Formula & System & Method & Remark & Ga 2p3/2 BE (vs. E_vac of the adsorbate-free surface, one-point calibration to experiment) [eV] \\
\hline
clean (010) surface of β-Ga2O3 & surface Ga atom (bonded to 5 O; 1.7 Å below the adsorbate-free surface's top heavy atom) beside reacted AlEt3 (split into C4H10Al (on Ga and O) and C2H5 (on Ga)), at a coverage of 0.73/nm² & r²SCAN ΔSCF on r²SCAN+rVV10 geometries & its lab check passed, but had no case like this; the surface is metastable, as it has a lower form; its calibration, in a metal, may not carry over; other products may be lower & 1123.54 \\
am-InGaZnO4 with a surface OH concentration of 6.9 per nm² & surface Ga atom (bonded to 4 O, and to O of the adsorbate; 1.1 Å below the adsorbate-free surface's top heavy atom) beside the adsorbed product of the step O-TiCl3* + H2O → O-TiCl2(OH)* + HCl (earlier: TiCl4 binds at O-H and loses Cl as HCl), at a coverage of 0.86/nm² & HSE06 ΔSCF on r²SCAN+rVV10 geometries & its lab check passed, but had no case like this; one small patch, and a learned potential made the glass; the surface is metastable, as it has a lower form; its calibration, in a metal, may not carry over; the product may have lower forms & 1122.28 \\
bare GaN(10-10) surface & surface Ga atom (bonded to 3 N, and to C of the adsorbate; 0.1 Å above the adsorbate-free surface's top heavy atom) beside intact adsorbed Pt(MeCp)Me3, at a coverage of 1.01/nm² & HSE06 ΔSCF on r²SCAN+rVV10 geometries & its lab check passed, but had no case like this; partly dissociated, with a bond stretched by over 18%; its calibration, in a metal, may not carry over; at best metastable, as a reacted form is lower & 1121.32 \\